1. gaseous CrS2, name: chromium disulfide: binary-encounter-Bethe (BEB) theory on G0W0 levels//ωB97X-D3(BJ) (remark: not checked against measurements; spin-contaminated) peak electron-impact total ionization cross section (TICS) 12.0 Å², electron ionization (EI) cross-section peak energy 66 eV
2. diamond cubic silicon, nearest-neighbor H_i–Au_Si pair, lowest-energy structure taken separately for each charge: DD-r2SCAN (remark: the spin is unsure) (+1/0) donor level above the valence band 0.21 eV, linear pressure coefficient of ε(+1/0) − E_VBM -1 meV/GPa, rate of change with pressure of E_C − E_T for the (+1/0) level -16 meV/GPa
3. polar Pca2₁ phase of HfO2 with 6.25 cat.% Y and compensating vacancies on 1.56% of O sites, (001) thin film, in-plane biaxial strain 0%, one Hf30Y2O63 quasirandom supercell, homogeneous ferroelectric switching along the polar/spacer layer-exchange path: DFT-LDA (remark: not checked against measurements) relative energy of the reversed state (initial state = 0, dopants not redistributed) 18.4 meV per formula unit, P_s = ΔP/2 along the c axis 51.5 μC cm⁻²
4. TaN (tantalum nitride) (P-62m, No. 189), Fe diffusing by the vacancy mechanism, Ta-site substitutional–vacancy pair, vacancy also on the Ta site: optB86b-vdW on r2SCAN geometries (remark: not checked against measurements; activation energies built on it missed their lab check) E_m along [001] 3.53 eV, upper limit of the migration energy within the (001) plane 4.28 eV, upper bound on the migration barrier for three-dimensional diffusion 4.39 eV, highest saddle-point energy for solute jumps, relative to the most stable solute–vacancy pair 2.60 eV
5. bare Ag(111), ordered monolayer of the phosphonic acid C11H26NO3P (R-PO(OH)2 → RPO3H* + ½ H2, R = 11-aminoundecyl), 3.97 molecules per nm², 2 per cell: rev-vdW-DF2 (remark: this kind of calculation missed its lab check; such changes were mostly too negative) ΔΦ -1.09 eV
6. Ge(100)-(2×1), with one H on each dimer atom, C atom (in C4H13N2Si; bonded to 3 H and N; one of 4 alike) of the adsorbed product of the step Ge-H* + SiH(NMe2)3 → Ge-SiH(NMe2)2* + HNMe2, coverage 0.78 per nm²: r2SCAN ΔSCF on r2SCAN+rVV10 geometries (remark: not checked against measurements; the product may have lower forms) C 1s XPS chemical shift vs. gas-phase SiH[N(CH3)2]3 (C bonded to 3 H and N) -1.12 eV, initial-state C 1s binding-energy shift vs. C bound to 3 H and N in gas-phase tris(dimethylamino)silane (TDMAS) 0.58 eV, final-state contribution to the C 1s core-level shift vs. C bonded to 3 H and N in gas-phase SiH(NMe2)3 -1.70 eV
7. cubic SrTiO3 (Pm-3m) with Ta on 6.25% of the Ti sites (1.0×10²¹ cm⁻³), periodic array of neutral dopants, at the undoped r2SCAN lattice, no spin-orbit coupling: r2SCAN meta-GGA (remark: the same calculation in HSE06 missed its lab check; forms that distort the whole host were lower) computed band gap change of the undoped host at the same electron concentration in a jellium background 0.088 eV, electron optical mass in the jellium-doped pure host at equal carrier density 0.740 m₀, unscreened plasma frequency of the undoped host with the same number of electrons in a jellium background 1.40 eV
8. baddeleyite (zirconium dioxide), nearest-neighbor N_O–C_O pair, charge 0, spin 1/2, on the O site with 4 Zr at a mean 2.21 Å and the O site with 3 Zr at a mean 2.09 Å, about C1 symmetry, nucleus: O with 4 Zr at 2.12 to 2.28 Å, 3.4 Å from the atom with the most spin: DD-PBE0 on HSE06 geometries (remark: this charge is never the stable one) ¹⁷O A_iso -8.08 MHz, uniaxial hyperfine constant b of the oxygen-17 nucleus (A∥ = a + 2b) -2.24 MHz, electric quadrupole interaction constant eQV_zz/h of O-17 -1.02 MHz, ∫(ρ↑ − ρ↓) dV over the atom's Voronoi cell 0.017 electrons
9. C (Fd-3m), As on C's site next to interstitial C, charge 0, spin 1/2, about Cs symmetry, nucleus: C with 4 C at 1.38 to 1.55 Å, 1.38 Å from the atom with the most spin: PBEsol on HSE06 geometries (remark: its atoms moved far from the named sites) ¹³C Fermi contact term a -17.6 MHz, axial component b of the carbon-13 hyperfine tensor (A∥ = a + 2b) -1.92 MHz, ∫(ρ↑ − ρ↓) dV over the atom's Voronoi cell 0.011 electrons
10. β-Si3N4(0001) (NH2: 6.0 nm⁻², NH: 6.0 nm⁻²), band of the symmetric N-H stretch of weakly hydrogen-bonded NH2 bonded to Si (4 modes per cell) at the reacting site before the step Ru(chd)(CO)3 → Ru(chd)(CO)2* + CO (chd = 1,3-cyclohexadiene), cell area 1.5 nm²: rev-vdW-DF2 (remark: not checked against measurements) integrated IR absorption intensity per cell, polarised along the surface normal 0.2 km/mol
11. elementary step cyclo[CCCH2CH2CCHCH2CH2]* + O* -> cyclo[CCCH2CH2CCCH2CH2]* + OH* on the Ir(100) surface: harmonic transition-state theory on RPBE//rev-vdW-DF2 log10 k_fwd (s⁻¹ per site, unit coverages) at 200 °C 2.3, log10 k_fwd (s⁻¹ per site, unit coverages) at 300 °C 4.2, log10 k_fwd (s⁻¹ per site, unit coverages) at 400 °C 5.5, log10 of the reverse reaction rate per site in s⁻¹ at unit coverages and 300 °C -0.2
12. O-site C near the a-HfO2/a-In2O3 interface, 2.3 Å into the a-In2O3 from interface 1: r2SCAN meta-GGA (remark: one site in one model; shallow levels aren't counted; includes a wider rearrangement of the stack; a lower state of another sort isn't counted) stable charge q between the valence and conduction band edges of a-In2O3 6 e